Calculated properties

When K4Br2ClF (Imma) is calculated with HSE06, the computed band gap E_g is 5.45 eV.
When YHf4N6 (Cmcm) is calculated with HSE06, the computed band gap E_g is 0.00 eV.
We ran r²SCAN on La2Pd3AuGa4 (P-4m2) and found that its computed band gap E_g is 0.00 eV.
When YAg2SbS4 (P2/m) is calculated with HSE06, the computed band gap E_g is 0.82 eV.
We ran r²SCAN on NaYbIrH6 (F-43m) and found that its computed band gap E_g is 0.07 eV.
When Ti3OsSe8 (C2/m) is calculated with HSE06, the computed band gap E_g is 0.00 eV.
We ran r²SCAN on GaH2P3O10 (P21/c) and found that its computed band gap E_g is 6.13 eV.
We ran HSE06 on KTe2O6 (C2/m) and found that its computed band gap E_g is 2.47 eV.
We ran HSE06 on AgVS2 (C2/m) and found that its computed band gap E_g is 0.90 eV.
When KEuCu2F8 (I422) is calculated with r²SCAN, the computed band gap E_g is 0.68 eV.
We ran HSE06 on RbLiTeCl6 (P312) and found that its computed band gap E_g is 3.87 eV.
We ran r²SCAN on PdPtSn (P63/mmc) and found that its computed band gap E_g is 0.00 eV.